Simulation summary

Within r²SCAN+rVV10, a vertical PtS2/MoTeSe heterostructure of monolayers is found to have an E_bind of 16.1 meV/Å^2, a d_interlayer of 3.39 Å and an interface dipole of 0.0278 eV.
a vertical MoSi2N4/MoSTe heterostructure of monolayers was studied in r²SCAN+rVV10, where its E_bind equals 19.2 meV/Å^2, its d_interlayer equals 3.60 Å and its interface dipole equals -0.132 eV.
Within r²SCAN+rVV10, a vertical MgAl2S4/PtTe2 heterostructure of monolayers is found to have an E_bind of 12.6 meV/Å^2, a d_interlayer of 3.77 Å and an interface dipole of -0.127 eV.
Within r²SCAN+rVV10, a vertical HfS2/BiITe heterostructure of monolayers is found to have an E_bind of 12.5 meV/Å^2, a d_interlayer of 3.49 Å and an interface dipole of 0.0811 eV.
a vertical MgCl2/MoSeTe heterostructure of monolayers was studied in r²SCAN+rVV10, where its E_bind equals 11.6 meV/Å^2, its d_interlayer equals 3.70 Å and its interface dipole equals -0.120 eV.
Within r²SCAN+rVV10, PbO on PtTe2 is found to have an E_bind of 13.0 meV/Å^2, a d_interlayer of 3.71 Å and an interface dipole of -0.329 eV.
Within r²SCAN+rVV10, a vertical WTe2/WSTe heterostructure of monolayers is found to have an E_bind of 17.8 meV/Å^2, a d_interlayer of 3.94 Å and an interface dipole of 0.0457 eV.
Within r²SCAN+rVV10, a vertical LaOCl/ZrNI heterostructure of monolayers is found to have an E_bind of 12.1 meV/Å^2, a d_interlayer of 3.53 Å and an interface dipole of -0.0293 eV.
SnSe2 on PtTe2 was studied in r²SCAN+rVV10 (remark: unreliable, as it has next to no gap), where its E_bind equals 14.4 meV/Å^2, its d_interlayer equals 3.54 Å and its interface dipole equals 0.370 eV.
Within r²SCAN+rVV10, a vertical MoSeTe/ZrSSe heterostructure of monolayers (remark: unreliable, as it has next to no gap) is found to have an E_bind of 15.9 meV/Å^2, a d_interlayer of 3.67 Å and an interface dipole of -0.326 eV.
a vertical WSi2N4/MoTeSe heterostructure of monolayers was studied in r²SCAN+rVV10, where its E_bind equals 19.3 meV/Å^2, its d_interlayer equals 3.41 Å and its interface dipole equals -0.156 eV.
Within r²SCAN+rVV10, InOBr on Mo0.5W0.5Se2 is found to have an E_bind of 12.6 meV/Å^2, a d_interlayer of 3.50 Å and an interface dipole of -0.00465 eV.
Within r²SCAN+rVV10, a vertical MoSi2N4/BiTeI heterostructure of monolayers is found to have an E_bind of 14.2 meV/Å^2, a d_interlayer of 3.51 Å and an interface dipole of -0.0789 eV.
Within r²SCAN+rVV10, a vertical LaOCl/BiOBr heterostructure of monolayers is found to have an E_bind of 10.4 meV/Å^2, a d_interlayer of 3.36 Å and an interface dipole of -0.0161 eV.
Within r²SCAN+rVV10, a vertical Mo0.75W0.25Te2/WS2 heterostructure of monolayers is found to have an E_bind of 17.5 meV/Å^2, a d_interlayer of 3.67 Å and an interface dipole of -0.0305 eV.
Within r²SCAN+rVV10, a vertical Mo0.5W0.5Se2/WSSe heterostructure of monolayers is found to have an E_bind of 17.7 meV/Å^2, a d_interlayer of 3.54 Å and an interface dipole of 0.0361 eV.
a vertical Mo0.75W0.25S2/WSe2 heterostructure of monolayers was studied in r²SCAN+rVV10, where its E_bind equals 17.7 meV/Å^2, its d_interlayer equals 3.49 Å and its interface dipole equals 0.0477 eV.
Within r²SCAN+rVV10, a vertical MgAl2Se4/In2Se3-tet heterostructure of monolayers is found to have an E_bind of 11.5 meV/Å^2, a d_interlayer of 3.56 Å and an interface dipole of -0.0526 eV.
Within r²SCAN+rVV10, a vertical MgPSe3/GaS heterostructure of monolayers is found to have an E_bind of 12.1 meV/Å^2, a d_interlayer of 3.53 Å and an interface dipole of -0.0146 eV.
BiOCl on GaSe was studied in r²SCAN+rVV10, where its E_bind equals 11.4 meV/Å^2, its d_interlayer equals 3.49 Å and its interface dipole equals -0.0157 eV.
Within r²SCAN+rVV10, a vertical PbO/Cu2WS4 heterostructure of monolayers is found to have an E_bind of 11.6 meV/Å^2, a d_interlayer of 3.42 Å and an interface dipole of -0.291 eV.
a vertical MoS2/MoSTe heterostructure of monolayers was studied in r²SCAN+rVV10, where its E_bind equals 18.2 meV/Å^2, its d_interlayer equals 3.68 Å and its interface dipole equals 0.158 eV.
Within r²SCAN+rVV10, ZrSSe on Mo0.25W0.75Te2 (remark: unreliable, as it has next to no gap) is found to have an E_bind of 15.9 meV/Å^2, a d_interlayer of 3.66 Å and an interface dipole of 0.226 eV.
Within r²SCAN+rVV10, SnSe2 on Cu2WS4 is found to have an E_bind of 12.0 meV/Å^2, a d_interlayer of 3.35 Å and an interface dipole of 0.0191 eV.
Within r²SCAN+rVV10, a vertical CF/SnS2 heterostructure of monolayers is found to have an E_bind of 12.7 meV/Å^2 and a d_interlayer of 3.05 Å.
a vertical GaGeTe/WSeTe heterostructure of monolayers was studied in r²SCAN+rVV10, where its E_bind equals 14.8 meV/Å^2, its d_interlayer equals 3.97 Å and its interface dipole equals 0.0158 eV.
a vertical PtSe2/Mo0.5W0.5S2 heterostructure of monolayers was studied in r²SCAN+rVV10, where its E_bind equals 15.9 meV/Å^2, its d_interlayer equals 3.41 Å and its interface dipole equals -0.0361 eV.
a vertical Bi2Te3/PtS2 heterostructure of monolayers was studied in r²SCAN+rVV10, where its E_bind equals 14.5 meV/Å^2, its d_interlayer equals 3.44 Å and its interface dipole equals -0.158 eV.
WS2 on PdS2 was studied in r²SCAN+rVV10, where its E_bind equals 16.6 meV/Å^2, its d_interlayer equals 3.24 Å and its interface dipole equals 0.0383 eV.
a vertical MoTe2/PtTe2 heterostructure of monolayers was studied in r²SCAN+rVV10, where its E_bind equals 15.6 meV/Å^2, its d_interlayer equals 3.86 Å and its interface dipole equals -0.109 eV.
Bi2Se3 on phosphorene was studied in r²SCAN+rVV10 (remark: unreliable, as it has next to no gap), where its E_bind equals 16.5 meV/Å^2, its d_interlayer equals 3.38 Å and its interface dipole equals 0.0241 eV.
Within r²SCAN+rVV10, CH on Mo0.25W0.75Se2 is found to have an E_bind of 15.1 meV/Å^2, a d_interlayer of 2.84 Å and an interface dipole of -0.0760 eV.